HSE06 on r²SCAN geometries predicts that an O atom (bonded to 1 Ga and 2 Zn at 1.85 to 1.99 Å) in amorphous 5:1:6 indium-gallium-zinc oxide (undefected host, quenched structure no. 2) (remark: such values missed their lab check; a learned potential made the glass; the sign means little, as η is near 1) has a NQCC C_Q for ¹⁷O of -2.43 MHz. rev-vdW-DF2 gives the band of the O-H stretch of hydrogen-bonded OH bonded to two Al (the higher in wavenumber of 2 such; 2 modes per cell) at the reacting site after the step O-H* + O-MoF5* → (O)2MoF4* + HF (earlier: MoF6 binds at O-H and loses F as HF) on hydroxylated α-Al2O3(0001), with 15.3 bridging OH per nm² (1.4 nm² cell) (remark: the product may have lower forms) an avg. bond length (stretching bonds) of 0.981 angstrom.